Simulation summary

| formula | space group | theory | result |
|---|---|---|---|
| tetragonal Fe4ZrGe6 | I-42m, #121 | DFT-r2SCAN | germanium 4p occupation number per atom 2.7; barycentre of the filled part of the Ge 4p band referenced to the Fermi energy -3.83 eV |
| monoclinic K3FeC6N6 | P21/c, #14 | DFT-HSE06 | calculated direct gap Eg^dir 3.21 eV |
| Sr2CoPoO6 | P21/c | r2SCAN+U | hole effective mass perpendicular to the ab plane 1.1 m_e; hole effective mass along the a axis 1.7 m_e; b-axis hole effective mass 1.7 m_e |
| monoclinic Sn2CuPdLa | P21/m, #11 | DFT-r2SCAN | unscreened Drude plasma frequency ħω_p 4.87 eV; lowest of the three principal unscreened plasma energies 3.90 eV; lowest plasmon frequency 12.73 eV; −ε1/ε2 at 633 nm 0.16; solar absorptance αs (opaque) 43 %; daylight transmission at 10 nm thickness 34 % |
| orthorhombic AuCa2Sr3 | Immm, #71 | DFT-r2SCAN | average Bader volume per Sr atom 31.4 Å3; average Bader volume per Ca atom 62.2 Å3; average Bader volume per Au atom 53.5 Å3 |
| orthorhombic RuSc | Imma, #74 | DFT-r2SCAN | modulus of the ruthenium nuclear quadrupole coupling e²Qq/h 37.1 MHz; max. NQR freq. (Ru) 10.9 MHz |
| orthorhombic Cu4YLa | Immm, #71 | DFT-r2SCAN | N_5d(EF) of La in states/(eV·La atom) 0.89; N_4f(EF) of La in states/(eV·La atom) 0.11; N_4d(EF) of Y in states/(eV·Y atom) 0.85; N_3d(EF) of Cu in states/(eV·Cu atom) 0.064 |
| tetragonal CuNi2CoN | P4/mmm, #123 | DFT-r2SCAN | atomic volume 10.2 Å³/atom |